L12 Fe<sub>3</sub>Ni was studied in LDA (remark: doubtful: it includes the strain energy of another functional's geometry), where its enthalpy of mixing ΔH<sub>mix</sub> with respect to pure Fm-3m nickel and Fm-3m iron equals 4.208 meV atom⁻¹.